Na₂CuScF₇ [Pnma] | r2SCAN+U | mean Bader basin volume V_Bader of Na: 8.4 Å^3 | mean Bader basin volume V_Bader of Cu: 9.1 Å^3 | mean Bader basin volume V_Bader of Sc: 8.2 Å^3 | mean Bader basin volume V_Bader of F: 14.7 Å^3
Tl5PaS6 [C2/m] | r2SCAN+rVV10 | dNN(Pa–S): 2.66 Å | dNN(Tl–S): 2.87 Å
TiVO₄ [I4₁md] | r2SCAN+U | modulus of rigidity: 118 GPa | modulus of elasticity: 307 GPa | Poisson's ratio σ: 0.30 | theoretical density: 4.45 g/cm^3 | bulk modulus (K): 256 GPa | universal anisotropy: 1.0
C₄H₁₄N₁₂O₂ [P2₁/c] | r2SCAN+rVV10 | dNN(H–O): 0.98 Å | dNN(H–N): 1.02 Å | dNN(C–N): 1.31 Å
TiCo₃Ir₂Al₂ [P4̄m2] | r2SCAN | 3p-projected electron count per Al site in the occupied bands: 2.5 | occupied Al 3p band center relative to the Fermi level: -4.23 eV
Nb6GeSb [Pm-3] | r2SCAN | unscreened Drude plasma energy: 3.06 eV | energy of the lowest plasmon mode: 20.50 eV | percentage of solar radiation absorbed by an opaque slab: 39 % | daylight transmission at 10 nm thickness: 17 % | interband ε2 averaged over 800–2500 nm: 48
BaLaInO₄ [P2₁/c] | r2SCAN | energy separation between the two highest valence bands: 0.00 eV
Y₂Al₂Sn [Cmmm] | r2SCAN | stiffness coefficient c11: 152 GPa | stiffness coefficient c12: 41.1 GPa | stiffness coefficient c13: 52.3 GPa | stiffness coefficient c22: 103 GPa | stiffness coefficient c23: 41.9 GPa | stiffness coefficient c33: 96.2 GPa
SrCoRuO₆ [P312] | r2SCAN+U | modulus of rigidity: 44.4 GPa | modulus of elasticity: 117 GPa | Poisson's ratio σ: 0.32 | theoretical density: 4.93 g/cm^3 | bulk modulus (K): 96.0 GPa | universal anisotropy: 1.4
Zr₂FeIn [P4/mmm] | r2SCAN with spin–orbit coupling | spin contribution to the magnetization: 0.14 T
Ba₂AgBi [Fm3̄m] | r2SCAN+rVV10 | E_form: -0.79 eV per atom
YAtBr2 [C2/m] | r2SCAN shifted to the HSE06 gap with spin–orbit coupling | principal refractive index at 589 nm (axis inclined 38° to c): 2.00 | refractive index at 589 nm for light polarized at 51° to a: 2.13 | refractive index along the b axis at 589 nm: 2.16
YRh₂Ir₃ [P6/mmm], 193Ir Mössbauer spectrum | r2SCAN | isomer shift (IS) at the Ir site relative to Ir metal: 1.21 mm/s
Rb3As2Br6Cl3 [P-3m1] | r2SCAN+rVV10 | energy separation between the two highest valence bands: 0.76 eV
Mg4Ir2GeSi [P-6m2], 193Ir Mössbauer spectrum | r2SCAN | average isomer shift relative to Ir metal: 0.52 mm/s
YbAlO3 [Pnma] | r2SCAN | ΔE to next VB (same spin): 0.00 eV | energy spacing ΔE between the α- and β-spin valence-band tops: 0.37 eV
Ca2IrSi3 [Fmmm] | r2SCAN | dNN(Ir–Si): 2.30 Å | dNN(Ca–Si): 3.15 Å
ZnMoO₄ [C2/c] | r2SCAN+rVV10 shifted to the HSE06 gap | photon energy hν at the 1 per micron onset of direct absorption: 4.22 eV | calculated offset of the absorption onset above the band gap: 0.14 eV | photon energy hν at the 10 per micron onset of direct absorption: 4.42 eV | α at 589 nm (direct transitions only): 0.00 per μm | η_max of an ideal 0.5 μm thick solar cell (direct transitions only): 0.0 %
GaAs₃O₉ [Cc] | r2SCAN | dNN(As–O): 1.64 Å | dNN(Ga–O): 1.95 Å
SrCu(SeO₃)₂ [C2/c] | r2SCAN | magnetization M: 0.00 Bohr magnetons per atom
Li₂BeSiS₄ [I4̄] | r2SCAN | K0: 54 GPa
TiCoB [Pnma] | r2SCAN | average QTAIM charge of Ti: 1.51 e | average QTAIM charge of Co: -0.49 e | average QTAIM charge of B: -1.01 e
Sr₂Au₄Zn₃Sn [P4̄m2] | r2SCAN | L* value: 88 | CIELAB red-green coordinate a*: -1 | color parameter b*: -1 | chroma (C*ab): 1
AuTaS₂ [P6̄m2] | r2SCAN | ρλ along the worst axis: 104 ×10⁻¹⁶ Ω m²